Calculated properties

WNbLiO₆ [R3, No. 146] by HSE06 → computed band gap 4.46 eV
Ca2NF [Fd-3m] by GW (G₀W₀@r2SCAN) → computed band gap 3.58 eV
Pd2BeAl [P4/mmm] by r2SCAN → computed band gap 0.00 eV
gallium sesquitelluride (Ga₂Te₃) [Cc, No. 9] by r2SCAN → computed band gap 0.97 eV; vs lab value: Ga2Te3 (F-43m): band gap = 1.1 eV (298 K)